First-principles data

| Formula | Case | Functional | Remark | Result |
|---|---|---|---|---|
| rock-salt AlN co-doped with 16.7 at.% Be and 16.7 at.% Hf (cation basis) | zero stress, one Al32Be8Hf8N48 special quasirandom structure (SQS) | PBEsol | not checked against measurements | a-axis lattice constant 4.147 angstrom |
| gaseous MoH2Cl2 | name: dichlorodihydridomolybdenum | ωB97M-V without VV10//ωB97X-D3(BJ) | not checked against measurements | electronic contribution to the mean static polarizability 11.0 Å^3 |